reaction CH2C(CH2)NC* → CH2CCH2* + CN* on Ni-terminated δ-Ni2Si(100) (axes b < a < c) precovered with 8.6 SiCl per nm², A = 1.05 nm²
functional: r²SCAN+rVV10//rev-vdW-DF2
remark: the same calculation in rev-vdW-DF2 missed its lab check on clean surfaces' barriers; the layer has a lower arrangement that the search missed; the layer rearranges into a higher form than its reference, and a lower one may exist
intrinsic activation energy of the surface step, from the adsorbed reactant: 1.62 eV

amorphous InGaO_x (In/Ga = 1/1), O atom (neighbours Ga at 1.89 Å (which has 4 O), In at 2.09 Å (5 O), In at 2.22 Å (5 O), In at 2.30 Å (5 O); 2.52 Å from the defect) at an O vacancy holding one H (charge -1; as H on metal; the missing O was bonded to 1 In and 2 Ga; nearest metals Ga at 1.6 Å, Ga at 1.6 Å, In at 2.3 Å, In at 3.4 Å and Ga at 3.6 Å)
functional: r2SCAN
remark: not checked against measurements; a learned potential made the glass; metals trap two of the electrons, and in HSE06 such forms are almost never as stable as charge +1; without the cell's charged background, about 0.2 eV higher per unit of positive charge; with the core hole its sign may differ
initial-state O 1s binding energy relative to the average for oxygen in the defect-free film: 0.29 eV
initial-state O 1s core-level shift (CLS) from the same atom's binding energy in the pristine structure: -0.51 eV

monoclinic Ga2O3, Ga monovacancy adjacent to Mg incorporated on the Ga sublattice, 4-fold O-coordinated Ga site (mean distance 1.84 Å) and 6-fold O-coordinated Ga site (mean distance 2.00 Å), total magnetic moment 2 μB for q = -2 and 1 μB for q = -3, metastable configuration for q = -2
functional: r2SCAN
remark: the pair isn't bound at some charges; an unsure charge correction; its two charges lie on unlike sites; such values missed their lab check
free-to-bound emission linewidth at 0 K (electron capture in charge state -2): 0.47 eV

amorphous 2:1:2 indium-gallium-zinc oxide, O atom (bonded to 1 In and 3 Zn at 1.95 to 2.20 Å), pristine structure from quench run 7
functional: HSE06 on r²SCAN geometries
remark: such values missed their lab check; a learned potential made the glass; the sign means little, as η is near 1
C_Q(¹⁷O): -2.70 MHz

HNMe2 adsorbed on bare amorphous HfO2, intact molecule, surface coverage 0.84 nm^-2
functional: r²SCAN+rVV10
remark: not checked against measurements; one small patch, and a learned potential made the glass
energy of adsorption, negative when adsorption is favorable: -2.03 eV

amorphous SiO2 with 4.1 F per nm², C atom (bonded to 3 H and N; one of 4 alike) of intact adsorbed Mo(NtBu)2(NMe2)2, coverage 0.69 per nm²
functional: r²SCAN+rVV10
remark: one small patch, and a learned potential made the glass; the surface is metastable, as it has a lower form
shortest C–H bond length: 1.09 angstrom
longest C-H bond distance: 1.10 angstrom
r(C-N): 1.45 angstrom
height z (z = 0 at the top heavy atom of the adsorbate-free surface): 0.6 angstrom

Au(111) surface carrying 3.4 adsorbed fluorine atoms per nm², with no termination before adsorption, cell area 0.87 nm²
functional: r²SCAN+rVV10
remark: this method missed its lab check on level shifts
WF: 6.21 eV
work-function difference, modified minus unmodified surface: 0.94 eV

the reactant complex of the gas-phase protolysis WOF4 + CH3SH → WO(CH3S)F3 + HF, singlet
functional: PW6B95-D3(BJ)//ωB97X-D3(BJ)
remark: not checked against measurements
H_rel (298 K, separated reactants as zero): -63.7 kJ/mol

H2 as a molecular interstitial in an amorphous In2O3 matrix, mean across sites adjacent to voids
functional: HISS
remark: a learned potential made the glass; not checked against measurements
minimum E_a for one intersite jump of H2 (q = 0): 0.70 eV

amorphous Al2O3 with 7.2 OH per nm², O atom (bonded to C and Hf, and to Al of the surface) of intact adsorbed Hf(OEt)4, coverage 0.45 per nm²
functional: HSE06 ΔSCF on r²SCAN+rVV10 geometries
remark: not checked against measurements; one small patch, and a learned potential made the glass; the surface is metastable, as it has a lower form; a bond of the surface opens
core-level O 1s binding-energy shift (relative to O bonded to C and Hf in gaseous Hf(OEt)4, a mean over 4 such atoms): -0.43 eV

zinc-blende CdTe [No. 216], H in an interstitial position adjacent to a Cd monovacancy, charge -1, atom: Te with 1 H at 1.67 Å and 3 Cd at 2.91 Å, 1.7 Å from the defect
functional: r²SCAN ΔSCF
remark: such values missed their lab check, which had only other elements
Te 3d core-level binding energy shift from the defect-free crystal: 0.69 eV
initial-state Te 3d binding-energy shift with respect to the pristine crystal: 0.38 eV
final-state term of the Te 3d CLS (referenced to the defect-free bulk): 0.31 eV

amorphous 4:2:3 indium-gallium-zinc oxide, H atom (neighbours Ga at 1.58 Å (which has 3 O); nearest O at 2.52 and 2.66 Å) at an O vacancy with one H 3.4 Å away (charge -1; as H on metal; the missing O was bonded to 1 In, 1 Ga and 2 Zn; the metals nearest to the vacant site are In at 1.4 Å, In at 2.1 Å, In at 2.1 Å, Zn at 3.0 Å and Ga at 3.4 Å)
functional: HSE06 on r²SCAN geometries
remark: such values missed their lab check, which had only other elements; a learned potential made the glass; metals trap two of the electrons, and in HSE06 such forms are almost never as stable as charge +1
²H QCC (C_Q): 0.067 MHz
electric field gradient asymmetry parameter: 0.07

bare Ag(111), ordered monolayer of the amine C12H27N (R-NH2 → RNH2*, R = dodecyl), 3.97 molecules per nm², 2 per cell
functional: rev-vdW-DF2
remark: not checked against measurements
ΔE_rxn per molecule (vs uncoated surface + gas, negative if favourable): -1.40 eV
area-normalized reaction energy with respect to the uncoated substrate and the vapor (negative values favorable): -5.6 eV/nm²
work function of the bare surface: 4.80 eV

Si2N2O [Cmc21], B on Si's site next to O on N's site, charge -1, spin 1/2, about C1 symmetry
functional: PBEsol on HSE06 geometries
remark: this charge is never the stable one
integrated spin density summed over all B sites: 0.46 electrons
integrated spin density summed over all N sites: 0.19 electrons
integrated spin density summed over all O sites: 0.15 electrons
integrated spin density summed over all Si sites: 0.21 electrons

wurtzite GaN [No. 186], Ga monovacancy adjacent to Si incorporated on the Ga sublattice, total spin moment of 2 μB in the 0 charge state and 1 μB in the -1 charge state
functional: HISS
remark: the spin is unsure; such values missed their lab check
free-to-bound emission linewidth at 0 K (electron capture in charge state 0): 0.45 eV
luminescence band width at 0 K for capture of a hole by the defect with charge -1: 0.43 eV

Ir [No. 225], mode I cleavage on (210), fracture between adjacent planes of atoms initially 0.86 Å apart
functional: r²SCAN+rVV10 on r²SCAN geometries
remark: not checked against measurements
relaxed cleavage energy (sum over both faces, 1×1 cell): 7.58 J/m²
unrelaxed work of separation (both surfaces combined): 8.07 J/m²
ideal cleavage strength (rigid separation, estimated at the opening where the r2SCAN stress peaks): 44.0 GPa

a shorted capacitor of polar (Pca21) Hf0.5Zr0.5O2 (001) between Ti-ended TiN(111) electrodes, 8 cation planes thick, ordered alloy, rock-salt TiN strained to fit the film, abrupt single-domain model, polarization counted from cubic fluorite, with 1/2 O removed and 1/2 F added for each outermost cation at its top interface, polarized away from the top interface
functional: PBEsol on r²SCAN+rVV10 geometries
remark: the same calculation in HSE06 missed its lab check; the film became distorted at an interface
n-type Schottky barrier with polarisation pointing away from the interface: 0.78 eV
electron injection barrier at the electrode to which the polarization points: 0.33 eV
hole barrier Φ_h at the interface with negative bound polarization charge: 3.23 eV
hole injection barrier at the electrode to which the polarization points: 3.68 eV

an SnS-type monolayer of PbSnSe2 (Sn and Se above, Pb and Se below), in a form with the polar displacement turned along the zigzag axis, on the polar form's lattice
functional: r2SCAN
remark: not checked against measurements
energy referenced to the polar state: 27.05 meV per 4-atom cell

gaseous Cr(CO)4(OH2), name: aquatetracarbonylchromium
functional: G0W0@ωB97X-D3(BJ)//ωB97X-D3(BJ)
remark: not checked against measurements
E_B of occupied level 13 (numbered from the HOMO, degenerate levels grouped): 18.4 eV
E_B of occupied level 14 (numbered from the HOMO, degenerate levels grouped): 18.9 eV
E_B of occupied level 15 (numbered from the HOMO, degenerate levels grouped): 21.2 eV
E_B of occupied level 16 (numbered from the HOMO, degenerate levels grouped): 33.5 eV
E_B of occupied level 17 (numbered from the HOMO, degenerate levels grouped): 34.3 eV

a free-standing (010) film of 6 cation layers cut from polar orthorhombic (Pca21) HfO2, polar axis c, 2×1 cell, bare, doped with 1 Ti for Hf per 53 Å² cell, dopants in the outermost cation layer at the face with the higher vacuum level before doping
functional: r²SCAN+rVV10
remark: not checked against measurements; the k-mesh can miss a band edge
IE on the side of the slab with the higher vacuum level before doping: 7.95 eV
IP (face with the lower vacuum level prior to doping): 8.12 eV
electron affinity on the side that had the higher vacuum level in the undoped film: 3.99 eV
electron affinity of the surface that had the lower vacuum level before doping: 4.15 eV
computed band gap (counting any surface states): 3.96 eV

Ni3Si [No. 221], L1_2 phase, under uniaxial tensile stress along [110]
functional: r2SCAN
Ni-Si bond length (most elongated bond of this type) under a tensile strain of 0%: 2.448 angstrom
Ni-Si bond length (most elongated bond of this type) under a tensile strain of 1%: 2.473 angstrom
Ni-Si bond length (most elongated bond of this type) under a tensile strain of 2.5%: 2.510 angstrom

the aqueous cleavage of the Ge-O bond of Ge(OH)3-OSiH3 (a cluster model of SiGe's oxide) by acid hydrolysis with H3O⁺, 2 further explicit waters, etchant at 1 mol/L, associative path
functional: ωB97M-V/SMD//B3LYP-D4
remark: this method missed its lab check; probably too high, as the hydronium must stay beside the bond
free energy of the pre-reaction complex with respect to the isolated reactants at 25 °C: 24.9 kJ/mol
Gibbs free energy of the first intermediate (adduct) relative to the separated reactants at 25 °C: 40.3 kJ/mol
ΔG‡(TS2, H transfer) measured from the separated reactants at 25 °C: 55.5 kJ/mol
second-intermediate free energy referenced to the free reactants (adduct, 25 °C): 42.5 kJ/mol
Gibbs energy ΔG at 25 °C of transition state 3 (germanium–oxygen bond cleavage accompanied by hydrogen transfer) referenced to infinitely separated reactants: 50.1 kJ/mol
G_rel of the product complex (25 °C, reference: infinitely separated reactants): 39.7 kJ/mol

a free-standing (001) film of 6 cation layers cut from monoclinic (P21/c) HfO2, 2×1 cell, bare, doped with 1 Nb for Hf and 1 N for O per 53 Å² cell, dopants in the second cation layer
functional: PBEsol on r²SCAN+rVV10 geometries
remark: the same calculation in r2SCAN+rVV10 missed its lab check
E_seg (vs. film center, < 0 favorable): -0.086 eV per Nb

amorphous 2:3:1 indium-gallium-zinc oxide, Zn atom (bonded to 3 O; to 4 O without the defect; 1.77 Å from the defect) at an O vacancy (charge 0; the missing O was bonded to 2 Ga and 1 Zn; nearest metals Ga at 1.5 Å, Zn at 1.8 Å, In at 2.5 Å, Ga at 3.0 Å and Zn at 3.2 Å)
functional: r2SCAN
remark: such values missed their lab check; a learned potential made the glass; the sign means little, as η is near 1
C_Q(⁶⁷Zn): -15.5 MHz
electric field gradient asymmetry parameter: 0.92

diamond cubic Si [No. 227], Si vacancy adjacent to substitutional Bi, charge -1, spin 1, about C3v symmetry, nucleus: Si with 4 Si at 2.36 to 2.37 Å, 3.92 Å from the atom with the most spin, mean of 6 alike
functional: r²SCAN on HSE06 geometries
remark: the isotropic part lacks core polarization
²⁹Si Fermi contact term: -10.6 MHz
axial component b of the ²⁹Si hyperfine tensor (A∥ = a + 2b): -1.95 MHz

4H-SiC [P63mc], B on C's site next to Mg on Si's site, on the hexagonal site of Si and the quasi-cubic site of C, net spin 1 μB at charge 0 and 0 μB at charge -1
functional: r2SCAN
remark: one charge is never the lowest (negative U); such energies were too low in their lab check
vertical PL energy, conduction band electron captured by the defect at q = 0: 1.95 eV
vertical absorption energy for exciting an electron from the defect at charge -1 to the conduction band: 2.38 eV
E_em^vert (h⁺ capture, initial q = -1): 0.23 eV
vertical valence-band-to-defect transition energy, initial charge 0: 0.66 eV

hydrogen-covered germanium (111) surface, reaction GeH3SiH3(g) + H* → GeH3* + SiH4(g) (exchange with a surface group; the molecule's Ge atom gives one of its own H atoms to the leaving group, and takes the surface's) at a surface Ge atom, surface supercell of 1.25 nm²
functional: RPBE//r²SCAN+rVV10
remark: not checked against measurements
E_ads of the unreacted molecule (negative = bound): 0.18 eV
reaction energy from separated reactants to separated products: -0.20 eV
energy of the adsorbed products relative to the separated reactants, before desorption: -0.10 eV
desorption energy of the volatile product: -0.10 eV

Hf-substituted wurtzite AlN (cation-site fraction 6.25%) with compensating cation vacancies (cation-site fraction 2.08%), ε = -1% (biaxial), (0001) film, Al44Hf3N48 SQS supercell, collective wurtzite-to-wurtzite inversion via the layered-hexagonal geometry
functional: PBEsol
remark: not checked against measurements
switching barrier E_b: 386.4 meV per formula unit
end-point energy difference of the switching path (final minus initial) at fixed dopant arrangement: 2.7 meV per formula unit
spontaneous polarisation along c, taken as half the switched charge: 132.1 μC/cm²

zinc-blende InAs [No. 216], Al in an interstitial position, +3 charge state, excluding phonon scattering by free carriers
functional: PBEsol (partly with r²SCAN force constants) + T-matrix and Boltzmann transport
remark: the same calculation in r2SCAN missed its lab check on dopants that give free carriers; the defect's scattering is probably a little low; the host's gap nearly or wholly closes in this functional
defect concentration for a 10% reduction in lattice thermal conductivity at room temperature: 7.1e+18 cm⁻³
defect concentration for a 50% reduction in lattice thermal conductivity at room temperature: 1.5e+20 cm⁻³

c-BAs, Bi incorporated on the B sublattice, charge 0, atom: B with 4 As at 2.04 to 2.08 Å, 3.6 Å from the defect
functional: HSE06 ΔSCF on r²SCAN geometries
remark: such values missed their lab check, which had only other elements; one k-point can split like atoms by about 0.3 eV
B 1s core-level binding energy shift from the defect-free crystal: 0.15 eV

substitutional F on the O site in amorphous In-Zn-O (In:Zn = 5:1)
functional: HSE06 (relaxed in HSE06)
remark: a learned potential made the glass; not checked against measurements; a lower hop is often missed; one hop doesn't show how mobile it is; the sites that gave a value needn't be typical
site-to-site standard deviation of the lowest single-hop migration barrier of F in charge state +1: 0.51 eV

cristobalite-like GeSe2 [I-42d], interstitial W
functional: DD-RSH-CAM
remark: a lower state may be missing; spin-orbit coupling matters here, and is left out; less sure for a partly filled d or f shell; this method missed its lab check
charge-state transition level (3+/2+) referenced to the VBM: 0.82 eV
charge-state transition level (3+/2+) under the CBM: 2.03 eV
charge-state transition level (2+/+) referenced to the VBM: 1.48 eV
charge-state transition level (2+/+) under the CBM: 1.37 eV
charge-state transition level (-/3-) referenced to the VBM: 2.11 eV
charge-state transition level (-/3-) under the CBM: 0.74 eV